compound; space group; case; theory; result
La3Sc3In2C2; P-4m2; -; PBEsol; "ρ_calc 5.900 g/cm3; mean nearest-neighbour distance 2.556 Å; lattice parameter along the a axis 4.805 Å; c 9.818 Å; avg. NN distance at the In site (12 neighbors) 3.424 Å"
NaLi2Sc3N3Cl3; Cm; ε_biax = -1.2% in the (010) plane; HSE06; computed lowest direct band-gap energy E_dir 4.866 eV